First-principles data

S-substituted amorphous Al2O3 (0.9 O/nm² replaced, initially bare surface), 1.11 nm² slab cell / HSE06//r2SCAN+rVV10 (remark: one patch of a glass that a learned potential made) / HOMO level of the slab's upper half relative to vacuum: -6.94 eV / vacuum-referenced CBM projected on the upper half of the slab: -2.86 eV
tetragonal SrTiO3(001) in a reconstructed, hydroxylated SrO-terminated form with OH shared between two Sr and lattice OH, after Cl substitution of 5.0 OH nm⁻², 1.21 nm² slab cell / HSE06//r2SCAN+rVV10 (remark: a rebuilt layer, which a real surface needn't reach) / HOMO level of the slab's upper half relative to vacuum: -7.29 eV / vacuum-referenced CBM projected on the upper half of the slab: -3.52 eV
diamond(111), with one H on each top C atom, after adsorbing 13.7 H per nm², 0.88 nm² cell / HSE06//r2SCAN+rVV10 (remark: a rebuilt layer, which a real surface needn't reach; r2SCAN+rVV10 missed its lab check on level shifts) / HOMO level of the slab's upper half relative to vacuum: -4.22 eV / vacuum-referenced CBM projected on the upper half of the slab: -2.29 eV
GaAs(110) (initially clean) + 6.7 HBr(ads) per nm², 1.35 nm² slab cell / r2SCAN+rVV10 (remark: a rebuilt layer, which a real surface needn't reach; this method missed its lab check on level shifts) / HOMO level of the slab's upper half relative to vacuum: -4.78 eV / vacuum-referenced CBM projected on the upper half of the slab: -3.15 eV